Formula & System & Method & Minimum non-bonding separation of adsorbate F from surface Ni [Å] & Largest change in carbon-fluorine bond length on adsorption [Å] & Largest change in carbon-hydrogen bond length on adsorption [Å] \\
\hline
CHF3 adsorbed on the bare (111) facet of Ni & coverage 1.20 per nm², intact & r2SCAN+rVV10 & 2.96 & -0.006 & 0.003 \\